First-principles data

1. gas-phase reaction TeMe(OiPr) → TeMe + OiPr: PBE0-D3(BJ) R(Te-O_LG) in the reactant, LG = leaving group 1.959 Å, total Wiberg-Mayer bond order to the leaving ligand 0.81, relaxed stretching force constant of the bond being broken 313 N/m, Q_Bader(L), L = leaving ligand, reactant geometry -0.56 e, electronic dissociation energy to unrelaxed fragments 245 kJ/mol
2. gas-phase reaction TeCl(OMe) → TeCl + OMe: PBE0-D3(BJ) R(Te-O_LG) in the reactant, LG = leaving group 1.933 Å, total Wiberg-Mayer bond order to the leaving ligand 0.85, relaxed stretching force constant of the bond being broken 341 N/m, Q_Bader(L), L = leaving ligand, reactant geometry -0.53 e, electronic dissociation energy to unrelaxed fragments 248 kJ/mol
3. gas-phase reaction TeH(OtBu) → TeH + OtBu: PBE0-D3(BJ) R(Te-O_LG) in the reactant, LG = leaving group 1.958 Å, total Wiberg-Mayer bond order to the leaving ligand 0.82, relaxed stretching force constant of the bond being broken 308 N/m, Q_Bader(L), L = leaving ligand, reactant geometry -0.54 e, electronic dissociation energy to unrelaxed fragments 235 kJ/mol